Crystal, Space group, Theory, Result, experiment
Yb3PbO, Pm-3m, r²SCAN+rVV10, density ρ 11.44 g/cc; atomization energy per atom 4.30 eV/atom; DOS(EF) 0.322 per eV per atom, -
BaSrI4, P2/m, r²SCAN+rVV10, density ρ 4.21 g/cc; atomization energy per atom 3.62 eV/atom, -
KSbZn, "P63/mmc, No. 194", r²SCAN+rVV10, density ρ 4.12 g/cc; E_compound − E_competing phases -99 meV per atom; atomization energy per atom 2.30 eV/atom, -
LiS2Sc, "R-3m, No. 166", r2SCAN, density ρ 2.69 g/cc; E_compound − E_competing phases -84 meV per atom; atomization energy per atom 4.90 eV/atom, -
Ba6NiSnZn, "Immm, No. 71", r2SCAN, density ρ 4.71 g/cc; atomization energy per atom 2.62 eV/atom; DOS(EF) 0.66 per eV per atom, -
Fe4K2O7, "P-31m, No. 162", r²SCAN+U, density ρ 4.26 g/cc; E_compound − E_competing phases -8 meV per atom, -
Li2S3Si, "Cc, No. 9", PBEsol, density ρ 2.00 g/cc, "Li2S3Si (equilibrium orthorhombic, Cmc21): density 1.97 g/cm³ (calculated from lattice parameters)"
F7FeFr2, "I4/mmm, No. 139", r²SCAN+U, density ρ 5.54 g/cc; E_compound − E_competing phases 50 meV per atom, -
N5Nb3, "Pnma, No. 62", r2SCAN, density ρ 7.27 g/cc; E_compound − E_competing phases 142 meV per atom; atomization energy per atom 6.34 eV/atom; DOS(EF) 0.03 per eV per atom, -
GdRuB4, Cmmm, r2SCAN, density ρ 8.11 g/cc; E_compound − E_competing phases -47 meV per atom; atomization energy per atom 6.49 eV/atom; DOS(EF) 0.16 per eV per atom, -
AsOsSb, "P2/m, No. 10", r2SCAN, density ρ 11.05 g/cc; E_compound − E_competing phases 48 meV per atom; atomization energy per atom 4.64 eV/atom, -
Zr2Bi, I4/mmm, r2SCAN, density ρ 9.08 g/cc; E_compound − E_competing phases -18 meV per atom; atomization energy per atom 4.97 eV/atom; DOS(EF) 0.64 per eV per atom, -